First-principles data

compound  symmetry  method  result
VFe₄Ga  Cmmm, no. 65  r2SCAN  interband contribution to ε2 at 0.5 eV 54; interband contribution to ε2 at 0.75 eV 37; interband contribution to ε2 at 1 eV 29; interband contribution to ε2 at 1.25 eV 27; interband contribution to ε2 at 1.5 eV 28; interband contribution to ε2 at 2 eV 25
dhcp Pr  P6₃/mmc, no. 194  r2SCAN  unscreened free-electron (Drude) plasma energy 4.10 eV; minimum unscreened plasma energy over polarizations 3.86 eV; energy of the lowest plasmon mode 10.89 eV; −ε′/ε″ (633 nm) 0.39; fraction of incident sunlight absorbed by an opaque specimen 32 %; daylight transmittance of a 10 nm film 20 %
Rb₂LiYCl₆  P2₁/c, no. 14  r2SCAN+rVV10  energy above hull (E_hull) 0.0 meV/atom; cohesive energy 4.04 eV per atom; crystallographic density Dx 2.96 g/cm³
Cs₂RbVO₄  P2₁/m, no. 11  HSE06  theoretical energy gap 5.45 eV
BaLa4Au5  P4/mmm  r2SCAN  first-neighbor distance r(La–Au) 3.17 Å; first-neighbor distance r(Ba–Au) 3.53 Å
HfZr₂Pt₄Sb₄  I4̄2m, no. 121  r2SCAN shifted to the HSE06 gap  theoretical excess of the optical onset over the energy gap 0.65 eV; optical absorption edge at 10 μm⁻¹ (direct transitions only) 2.09 eV; optical absorption coefficient for vertical transitions at a wavelength of 589 nm 11 per μm; ideal solar cell efficiency η (thickness L = 0.5 μm, direct absorption) 14.3 %
Lu₂Mo₃Si₄  Pnma, no. 62  r2SCAN  V/N 16.2 A^3/atom
BaSrS₂  R3̄m, no. 166  r2SCAN+rVV10 shifted to the HSE06 gap  zero-frequency electronic refractive index 2.09; high-frequency dielectric constant ε∞ 4.38; refractive index at 589 nm 2.18; long-wavelength birefringence 0.004; birefringence (λ = 589 nm) 0.006; νd 16
K₂IrF₆  P3̄m1, no. 164  r2SCAN  electric field gradient Vzz at K -0.22 ×10²¹ V/m²; electric field gradient asymmetry η at the potassium nucleus 0.00; absolute value of the nuclear quadrupole coupling constant of potassium 0.327 MHz; maximum potassium nuclear quadrupole resonance (NQR) frequency 0.164 MHz; electric field gradient Vzz at F 16.6 ×10²¹ V/m²; electric field gradient asymmetry η at the fluorine nucleus 0.19
Sr₂Au₄ZnSn₃  P4̄m2, no. 115  r2SCAN  average Sr Bader charge 1.45 e; average Au Bader charge -1.03 e; average Zn Bader charge 0.31 e; average Sn Bader charge 0.31 e
Y₆MnSb₂  P6̄2m, no. 189  r2SCAN+rVV10  V/N 27.9 A^3/atom
Cs₃NpSe₄  Cmmm, no. 65  r2SCAN+rVV10  electron effective mass m* 5.10 m0